Compound & Symmetry & Case & measured & Method & Remark & Result \\
\hline
AlIn$_2$PAs$_2$ (10$\bar{1}$0) surface & P$\bar{3}$m1 & slab thickness = 13.4 Å & - & GGA-PBEsol & - & γ$_{surf}$ 0.7 J m⁻² \\
ThPt2B2C & I4/mmm & (100) surface, 3.8 Å film & - & PET-MAD-S 1.6 (machine-learned potential) & - & γ$_{surf}$ 1.9 J m⁻² \\
SrAu3Sn2 & C2/m & (100) surface, 8.3 Å film & - & PET-MAD-S 1.6 (machine-learned potential) & - & γ$_{surf}$ 0.6 J m⁻² \\
Ni$_5$IrCoMn$_2$ & Cm & - & - & TM & - & total magnetic moment per atom 1.3 μ_B/atom \\
ZnPdYb & - & (001)-oriented film, ~8 Å thick, outermost Yb replaced by La & - & GGA-PBEsol & - & WF 2.7 eV \\
SnGeSi4 & I-4m2 & - & - & PET-OMat-S (machine-learned potential) & - & B$_0$ 70 GPa \\
CrSCl & Pmmn & sheet, 1 layer & - & PBEsol+SOC & - & EA 5.7 eV \\
indium bismuthide (11$\bar{2}$0) surface & P$\bar{6}$m2 & slab thickness = 12.0 Å & - & GGA-PBEsol & - & γ$_{surf}$ 0.5 J m⁻² \\
H2ZnSO5 & C2/c & neutral Zn vacancy, 36-atom cell & - & r²SCAN & - & cell spin magnetic moment 2 Bohr magnetons; largest on-site spin moment 0.266 Bohr magnetons \\
Sb$_6$STe$_8$ & Cm & atomically thin sheet, number of layers: 1 & - & r2SCAN+D3(BJ) & doubtful & EA 4.4 eV \\
LaAlO3 & P21/m & - & LaAlO3 (perovskite, R-3c): band gap = 5.6 eV & DSH & - & theoretical bandgap energy 7.5 eV \\
PtCoF$_6$ & R$\bar{3}$ & - & - & GGA-PBEsol & - & largest on-site spin moment 2.586 Bohr magnetons \\